Calculated properties

r2SCAN run on In at the Cu(111)/Ti(0001) coincidence interface, areal solute density 1/0.66 nm⁻², commensurate 4:3 surface cells, θ = 30°, ε(Ti) = -0.6%, -0.6% (remark: this method missed its lab check; an idealized interface, with no sites tried inside the Ti; the conductor would break within itself first) finished: Rice-Wang ΔW_sep per solute, solute retained on the cleaved Cu surface (< 0 embrittling) = -1.13 eV, areal change in interface separation energy caused by the solute, solute left on the Cu surface = -0.27 J/m²
r2SCAN run on interstitial B at the Σ5 (310)[001] STGB in CaF2-type NiSi2, area per solute atom of 0.92 nm² (remark: not checked against measurements; on the faces it's nearly two separate defects; the fracture surfaces are metastable; the cut leaves faces that lie above the crystal's plain ones) finished: change in ideal work of separation per segregant atom, Rice-Wang thermodynamic model, segregant at its most favourable site on either fracture surface (negative if embrittling) = -0.22 eV, solute-induced change in work of separation, with the solute at its most stable site on either fracture surface = -0.04 J/m²
RPBE run on niobium at the coincidence interface joining Ru(0001) to β-Si3N4(0001), one impurity atom per 1.58 nm², near-coincidence match of 25:3 surface cells, in-plane rotation 30°, misfit accommodated by straining Si3N4 2.6% and 2.6% (remark: the same calculation in r2SCAN missed its lab check; an idealized interface, with no sites tried inside the Si3N4; the fracture surfaces are metastable) finished: Rice-Wang ΔW_sep per solute, solute retained on the cleaved Ru surface (< 0 embrittling) = 0.64 eV
r2SCAN run on C substituting for Si at the coincidence interface of tetragonal WSi2(110) with Ta-terminated WC-type TaN(0001), one solute atom per 0.71 nm², matched at 4:9 surface cells, rotated by 0.2°, TaN strained by 3.1% and 2.3% (remark: this method missed its lab check; an idealized interface, with no sites tried inside the TaN; the host has moments that may be an artifact; the conductor would break within itself first) finished: Rice-Wang change in work of separation per solute atom, solute on the TaN fracture surface (negative if embrittling) = -0.80 eV, change in work of separation per unit area, solute on the TaN fracture surface = -0.18 J/m²
RPBE run on P at the Σ3 (112)[1-10] symmetric tilt grain boundary in bcc W, one solute atom per 0.74 nm² (remark: only its sign in r2SCAN was checked against measurements) finished: change in ideal work of separation per segregant atom, Rice-Wang thermodynamic model, segregant at its most favourable site on either fracture surface (negative if embrittling) = -2.99 eV
PBEsol run on Al_Mo at the coincidence interface of tetragonal MoSi2(110) with elemental Ti(0001), areal solute density 1/0.71 nm⁻², commensurate 4:9 surface cells, θ = 0.1°, ε(Ti) = 2.8%, 2.5% (remark: the same calculation in r2SCAN missed its lab check; an idealized interface, with no sites tried inside the Ti; the conductor would break within itself first) finished: Rice-Wang ΔW_sep per solute, solute retained on the cleaved Ti surface (< 0 embrittling) = 0.53 eV
RPBE run on hcp Ru (10-13)[1-210] symmetric tilt grain boundary containing In, area per solute atom of 0.67 nm² (remark: only its sign in r2SCAN was checked against measurements) finished: Δ(2γ_int) per solute atom in the Rice-Wang model, solute in the as-cleaved position (negative = embrittling) = -1.81 eV
RPBE run on substitutional Sb at a Si site of the coincidence interface joining Si-terminated NiSi2(111) to N-terminated TiN(111), one impurity atom per 0.88 nm², near-coincidence match of 7:12 surface cells, in-plane rotation 10.9°, misfit accommodated by straining TiN -2.8% and -2.8% (remark: the same calculation in r2SCAN missed its lab check; an idealized interface, with no sites tried inside the TiN; the fracture surfaces are metastable; the conductor would break within itself first) finished: Rice-Wang change in work of separation per solute atom, solute on the NiSi2 fracture surface (negative if embrittling) = -1.70 eV
r2SCAN run on Mo substituting for Ni at the (011) twin boundary in MnP-type NiSi, one solute atom per 0.66 nm² (remark: not checked against measurements) finished: change in ideal work of separation per segregant atom, Rice-Wang thermodynamic model, segregant at its most favourable site on either fracture surface (negative if embrittling) = -0.21 eV, solute-induced change in work of separation, with the solute at its most stable site on either fracture surface = -0.05 J/m², fracture-surface segregation energy, lowest over the sites of both surfaces, relative to substitutional solute in bulk NiSi (negative = attractive) = -0.38 eV
PBEsol run on P solute at the Σ9 (111)/(-1-15)[1-10] asymmetric tilt GB in fcc Cu, area per solute atom of 1.00 nm² (remark: only its sign in r2SCAN was checked against measurements) finished: change in ideal work of separation per segregant atom, Rice-Wang thermodynamic model, segregant at its most favourable site on either fracture surface (negative if embrittling) = -0.66 eV
r2SCAN run on C at the coincidence interface of Rh(111) with β-Si3N4(0001), one solute atom per 1.56 nm², matched at 25:3 surface cells, rotated by 30°, Si3N4 strained by 2% and 2% (remark: this method missed its lab check; an idealized interface, with no sites tried inside the Si3N4; the host has moments that may be an artifact; the fracture surfaces are metastable; includes a transfer of charge that parted faces wouldn't have) finished: Rice-Wang change in work of separation per solute atom, solute on the Si3N4 fracture surface (negative if embrittling) = 1.18 eV, change in work of separation per unit area, solute on the Si3N4 fracture surface = 0.12 J/m²
PBEsol run on Si-site C at the commensurate tetragonal MoSi2(110)/TiN(111) heterointerface, N-terminated on the TiN side, one impurity atom per 0.71 nm², near-coincidence match of 4:9 surface cells, in-plane rotation 0.1°, misfit accommodated by straining TiN 0.9% and 0.6% (remark: the same calculation in r2SCAN missed its lab check; an idealized interface, with no sites tried inside the TiN; the fracture surfaces are metastable) finished: Rice-Wang change in work of separation per solute atom, solute on the TiN fracture surface (negative if embrittling) = -0.66 eV
RPBE run on Pd segregated to the coincidence interface between Cu(111) and Al-terminated wurtzite AlN(0001), one impurity atom per 0.72 nm², near-coincidence match of 13:9 surface cells, in-plane rotation 13.9°, misfit accommodated by straining AlN -2.2% and -2.2% (remark: the same calculation in r2SCAN missed its lab check; an idealized interface, with no sites tried inside the AlN; the conductor would break within itself first; includes a transfer of charge that parted faces wouldn't have) finished: Rice-Wang change in work of separation per solute atom, solute on the AlN fracture surface (negative if embrittling) = -0.86 eV
RPBE run on interstitial C at the Σ5 (310)[001] symmetric tilt grain boundary in θ-CuAl2, area per solute atom of 0.91 nm² (remark: not checked against measurements; on the faces it's nearly two separate defects; the fracture surfaces are metastable) finished: change in ideal work of separation per segregant atom, Rice-Wang thermodynamic model, segregant at its most favourable site on either fracture surface (negative if embrittling) = -0.41 eV
RPBE run on substitution of Ti by W at the coherent interface formed by C54 TiSi2(001) and the O-terminated (0001) surface of α-quartz SiO2, one solute atom in 0.59 nm², cells matched 1:1 at the surfaces, in-plane twist 0.1°, SiO2 strains -2.9% and -3.4%, abc setting ordered shortest to longest (remark: the same calculation in r2SCAN missed its lab check; an idealized interface, with no sites tried inside the SiO2; the conductor would break within itself first; the fracture surfaces are metastable; the bare oxygen-rich face may have a lower form) finished: Rice-Wang change in work of separation per solute atom, solute on the TiSi2 fracture surface (negative if embrittling) = -0.24 eV
RPBE run on Ti→Mn substitution at the coincident-site-lattice interface of C54 TiSi2(001) and TaN(0001) (WC type, Ta-terminated), one solute atom in 1.38 nm², cells matched 7:19 at the surfaces, in-plane twist 4.2°, TaN strains -1.2% and -1.8%, abc setting ordered shortest to longest (remark: the same calculation in r2SCAN missed its lab check; an idealized interface, with no sites tried inside the TaN; the conductor would break within itself first) finished: Rice-Wang change in work of separation per solute atom, solute on the TaN fracture surface (negative if embrittling) = 0.97 eV
PBEsol run on Pt at the Ru(0001)/TiN(111) coincidence interface with Ti-terminated TiN, one impurity atom per 1.01 nm², near-coincidence match of 16:13 surface cells, in-plane rotation 13.9°, misfit accommodated by straining TiN 0.3% and 0.3% (remark: the same calculation in r2SCAN missed its lab check; an idealized interface, with no sites tried inside the TiN; the conductor would break within itself first) finished: Rice-Wang change in work of separation per solute atom, solute on the TiN fracture surface (negative if embrittling) = -0.19 eV
PBEsol run on substitutional Ge on the Al site at the Σ3 (111)[1-10] symmetric tilt grain boundary of CsCl-type RuAl, area per solute atom of 0.62 nm² (remark: not checked against measurements; the fracture surfaces are metastable) finished: change in ideal work of separation per segregant atom, Rice-Wang thermodynamic model, segregant at its most favourable site on either fracture surface (negative if embrittling) = -0.63 eV
RPBE run on Cl substituting for Ni at the coincidence interface of Si-terminated NiSi2(111) with Ta-terminated WC-type TaN(0001), one impurity atom per 0.88 nm², near-coincidence match of 7:12 surface cells, in-plane rotation 10.9°, misfit accommodated by straining TaN -1% and -1% (remark: the same calculation in r2SCAN missed its lab check; an idealized interface, with no sites tried inside the TaN; the conductor would break within itself first) finished: Rice-Wang change in work of separation per solute atom, solute on the NiSi2 fracture surface (negative if embrittling) = -2.58 eV
PBEsol run on interstitial O at the coincidence interface of C54 TiSi2(001) with bcc Ta(110), one solute atom per 1.18 nm², matched at 6:15 surface cells, rotated by 10.7°, Ta strained by 1.6% and 0.2%, with a the shortest axis and c the longest (remark: the same calculation in r2SCAN missed its lab check; an idealized interface, with no sites tried inside the Ta; the conductor would break within itself first) finished: Rice-Wang change in work of separation per solute atom, solute on the TiSi2 fracture surface (negative if embrittling) = -0.45 eV
r2SCAN run on Ta at the coincidence interface of Cu(111) with Ta-terminated trigonal Ta2N(0001), one impurity atom per 0.72 nm², near-coincidence match of 13:9 surface cells, in-plane rotation 13.9°, misfit accommodated by straining Ta2N -1.2% and -1.2% (remark: this method missed its lab check; an idealized interface, with no sites tried inside the Ta2N; the conductor would break within itself first) finished: Rice-Wang ΔW_sep per solute, solute retained on the cleaved Cu surface (< 0 embrittling) = 0.46 eV, areal change in interface separation energy caused by the solute, solute left on the Cu surface = 0.10 J/m²
r2SCAN run on Sn at the coincidence interface of Rh(111) with Ti-terminated TiN(111), one solute atom per 1.00 nm², matched at 16:13 surface cells, rotated by 13.9°, TiN strained by -0.4% and -0.4% (remark: this method missed its lab check; an idealized interface, with no sites tried inside the TiN; the conductor would break within itself first) finished: Rice-Wang ΔW_sep per solute, solute retained on the cleaved Rh surface (< 0 embrittling) = -1.24 eV, areal change in interface separation energy caused by the solute, solute left on the Rh surface = -0.20 J/m²
PBEsol run on Ir(111)/bcc Ta(110) CSL heterointerface containing Mo, areal solute density 1/0.77 nm⁻², commensurate 6:5 surface cells, θ = 19.5°, ε(Ta) = 0.8%, -1.3% (remark: the same calculation in r2SCAN missed its lab check; an idealized interface, with no sites tried inside the Ta; the conductor would break within itself first) finished: Rice-Wang ΔW_sep per solute, solute retained on the cleaved Ta surface (< 0 embrittling) = 2.50 eV
r2SCAN run on Al at the coincidence interface of Ir(111) with β-Si3N4(0001), one solute atom per 1.60 nm², matched at 25:3 surface cells, rotated by 30°, Si3N4 strained by 3.2% and 3.2% (remark: this method missed its lab check; an idealized interface, with no sites tried inside the Si3N4; the fracture surfaces are metastable; includes a transfer of charge that parted faces wouldn't have) finished: Rice-Wang change in work of separation per solute atom, solute on the Si3N4 fracture surface (negative if embrittling) = 1.09 eV, change in work of separation per unit area, solute on the Si3N4 fracture surface = 0.11 J/m²
PBEsol run on In at the coincidence boundary between Cu (111) and 3C-SiC (-1-1-1) terminated by C, one impurity atom per 0.72 nm², near-coincidence match of 13:9 surface cells, in-plane rotation 13.9°, misfit accommodated by straining SiC -1.4% and -1.4% (remark: the same calculation in r2SCAN missed its lab check; an idealized interface, with no sites tried inside the SiC) finished: Rice-Wang ΔW_sep per solute, solute retained on the cleaved Cu surface (< 0 embrittling) = -1.12 eV
RPBE run on tungsten substituting for silicon at the Σ5 (310)[001] symmetric tilt grain boundary in fluorite CoSi2, area per solute atom of 0.89 nm² (remark: not checked against measurements; the fracture surfaces are metastable; the host has moments that may be an artifact) finished: change in ideal work of separation per segregant atom, Rice-Wang thermodynamic model, segregant at its most favourable site on either fracture surface (negative if embrittling) = -1.10 eV
PBEsol run on W at the Σ9 (221)[1-10] symmetric tilt grain boundary in fcc Ir, one solute atom per 0.89 nm² (remark: only its sign in r2SCAN was checked against measurements) finished: change in ideal work of separation per segregant atom, Rice-Wang thermodynamic model, segregant at its most favourable site on either fracture surface (negative if embrittling) = -0.19 eV
RPBE run on interstitial N at the coincidence interface of Si-terminated NiSi2(111) with O-terminated α-quartz SiO2(0001), one impurity atom per 0.88 nm², near-coincidence match of 7:4 surface cells, in-plane rotation 19.1°, misfit accommodated by straining SiO2 2.4% and 2.4% (remark: the same calculation in r2SCAN missed its lab check; an idealized interface, with no sites tried inside the SiO2; the partner has distorted; may depend strongly on the coverage; the conductor would break within itself first; the bare oxygen-rich face may have a lower form) finished: Rice-Wang change in work of separation per solute atom, solute on the NiSi2 fracture surface (negative if embrittling) = 0.20 eV
PBEsol run on S substituting for Cu at the coincidence interface of Al-terminated θ-CuAl2(001) with Ta-terminated WC-type TaN(0001), one impurity atom per 1.08 nm², near-coincidence match of 3:15 surface cells, in-plane rotation 15°, misfit accommodated by straining TaN 0.1% and -3.7% (remark: the same calculation in r2SCAN missed its lab check; an idealized interface, with no sites tried inside the TaN; the fracture surfaces are metastable; may depend strongly on the coverage; the conductor would break within itself first) finished: Rice-Wang change in work of separation per solute atom, solute on the CuAl2 fracture surface (negative if embrittling) = -1.86 eV
RPBE run on phosphorus at the coincidence-site-lattice interface between copper (111) and tantalum-terminated rock-salt TaN(111), one impurity atom per 0.72 nm², near-coincidence match of 13:9 surface cells, in-plane rotation 13.9°, misfit accommodated by straining TaN -2.3% and -2.3% (remark: the same calculation in r2SCAN missed its lab check; an idealized interface, with no sites tried inside the TaN; the partner has distorted; the conductor would break within itself first) finished: Rice-Wang change in work of separation per solute atom, solute on the TaN fracture surface (negative if embrittling) = -1.62 eV
r2SCAN run on Cr at the coincidence interface of Ir(111) with Ti-terminated TiN(111), one solute atom per 1.02 nm², matched at 16:13 surface cells, rotated by 13.9°, TiN strained by 0.8% and 0.8% (remark: this method missed its lab check; an idealized interface, with no sites tried inside the TiN; the conductor would break within itself first) finished: Rice-Wang change in work of separation per solute atom, solute on the TiN fracture surface (negative if embrittling) = 1.41 eV, change in work of separation per unit area, solute on the TiN fracture surface = 0.22 J/m²
r2SCAN run on Cr at the coincidence interface of Mo(110) with Ti-terminated TiN(111), one solute atom per 0.98 nm², matched at 14:13 surface cells, rotated by 0.8°, TiN strained by 0.2% and -2.7% (remark: this method missed its lab check; an idealized interface, with no sites tried inside the TiN) finished: Rice-Wang ΔW_sep per solute, solute retained on the cleaved Mo surface (< 0 embrittling) = -0.32 eV, areal change in interface separation energy caused by the solute, solute left on the Mo surface = -0.05 J/m²